First-principles data

| crystal | symmetry | case | functional | remark | result |
|---|---|---|---|---|---|
| MgGaAlS₃Se | Cm | - | WC | - | strong-absorption onset (α = 10 μm⁻¹) 3.289 eV; reflectance (589 nm) 21.11 %; index of refraction at 589 nm 2.700; Im(ñ) at 589 nm 0.006; index of refraction at 193 nm 2.332; Im(ñ) at 193 nm 2.011 |
| Sn₂SiTe₂SeS | Cm | - | GLLB-SC | - | computed band gap Eg 1.2 eV |
| Ca₂NH | R3̄m | (112̄0) facet, 10.6 Å thick film | PBEsol | - | CBM depth below vacuum 1.5 eV |
| Y₁₀Sn₃As₃ | P6̄2m | As_Sn (q = 0), 32-atom host supercell, chemical potentials taken from the elemental phases | r2SCAN | - | energy of formation -1.1 eV |
| AmOCl | P4/nmm | Liᵢ (q = 0), 24 atoms per supercell | LDA+U | - | M_tot per cell 49 Bohr magnetons; maximum atom-resolved spin moment 5.410 Bohr magnetons |
| Si₄C₃Ge | Pmc2₁ | (010) facet, 11.3 Å thick film | HSE12 | - | computed direct band gap 1.607 eV |
| Cd₃Zn₃S₅Se | P1 | V_Zn (q = 0) (site 1 of 3), 24-atom host supercell, chemical potentials taken from the elemental phases | r2SCAN | - | energy of formation 4.0 eV |
| CaScSe₂ | R3̄m | (112̄0) facet, 5.9 Å thick film | PET-MAD-S 1.6 (machine-learned potential) | - | surface energy per unit area 0.9 J/m² |
| ZnInAsSe | R3m | (112̄0) facet, 8.3 Å thick film | HISS | - | CBM depth below vacuum 3.7 eV |
| BaLaNO | Pca2₁ | (100) facet, 7.4 Å thick film | PBEsol | - | ionization energy 2.1 eV |
| BaAu₂Si | I4₁/amd | (110) facet, 3.8 Å thick film | PBEsol | - | CBM depth below vacuum 3.4 eV |
| Ti₄InN₂S | P6̄m2 | V_Ti (q = 0) (site 2 of 2), 32 atoms per supercell | r2SCAN | - | D(E) averaged from about 0.4 eV below to about 0.4 eV above EF 0.464 states/eV per atom |
| CoPtNi3Al3 | P4mm | neutral Co vacancy, 32-atom cell, from the pure elements | HSE06 | doubtful: it includes the strain energy of another functional's geometry | energy of formation 1.1 eV |
| BaSrGeO4 | P21/m | La substituting for Ba, 25% La | r2SCAN | doubtful: the cells may differ in a second way, such as a distortion that only some of them made, so their differences needn't come from the stated change | change in average atomic volume 0.840 % |
| Ga₂BP₃ | Cm | Hg_B, substitution level 1/6 | r2SCAN | - | lattice parameter along the a axis 6.393 Å; lattice constant b 11.05 Å; unit-cell parameter c 6.413 Å; mean dopant–neighbour distance over the 4 closest atoms 2.474 Å; change in average atomic volume 3.903 % |
| SrCa2Zn2 | C2/m | Ba substituting for Sr, 1 in 5 | PBEsol | - | substitution energy 0.1 eV |
| Hf₃O | P6₃22 | (112̄0) facet, 5.5 Å thick film | HISS | - | computed band gap Eg 0.0 eV |
| SnGe₄Si₉ | R3m | V_Si (q = 0) (site 8 of 9), 42 atoms per supercell | r2SCAN | - | D(E) averaged from about 0.4 eV below to about 0.4 eV above EF 0.121 states/eV per atom |
| La₂AgZn₃Ga₄ | P4̄m2 | V_Zn (q = 0) (5-fold site), 30 atoms per supercell | r2SCAN | - | D(E) averaged from about 0.4 eV below to about 0.4 eV above EF 0.426 states/eV per atom |
| RuB2 | Pmmn | Ca substituting for Ru, 1 in 8 | r2SCAN | - | D(E) averaged from about 0.4 eV below to about 0.4 eV above EF 0.266 states/eV per atom |
| Cu₂P | P4/nmm | - | PET-MAD-S 1.6 (machine-learned potential) | - | bulk elastic modulus 132 GPa |
| D022 TaAl3 | I4/mmm | Ru substituting for Al (site 1 of 2), 1 in 27 | r2SCAN | - | lattice parameter along the a axis 3.840 Å; unit-cell parameter c 8.492 Å; mean dopant–neighbour distance over the 12 closest atoms 2.787 Å; change in average atomic volume 0.049 % |
| Ir₂Co₅ | C2/m | (001) facet, 5.6 Å thick film | r2SCAN | - | surface energy per unit area 2.4 J/m² |
| Hf₃Nb₃TiC₇ | Cm | V_C (q = 0) (site 5 of 7), 42-atom host supercell, chemical potentials taken from the elemental phases | r²SCAN+SOC | doubtful: it includes the strain energy of another functional's geometry | energy of formation 0.5 eV |